{"compound": "Ge₂BiSbTe₅", "space_group": "P1, No. 1", "method": "PET-MAD-S 1.6 (machine-learned potential)", "formation energy [eV per atom]": -0.09}
{"compound": "Mg2ZnSe2Te", "space_group": "I-4m2", "method": "SevenNet-0 (machine-learned potential)", "isotropic shear modulus μ (Hill approximation) [GPa]": 17.04, "E_VRH [GPa]": 45.37, "elastic constant C11 [GPa]": 72.58, "elastic constant C12 [GPa]": 23.60, "elastic constant C13 [GPa]": 37.35, "elastic constant C33 [GPa]": 62.17}
{"compound": "Y₂Pt₃PdCd₂", "space_group": "P3m1, No. 156", "method": "rev-vdW-DF2", "density of states N(E) averaged over approximately E_F ± 0.2 eV [states/eV per atom]": 0.402}
{"compound": "Cs₂BaPb₂Te₄", "space_group": "C2/m, No. 12", "method": "DFT-LDA", "CBM effective mass [m0]": 0.26}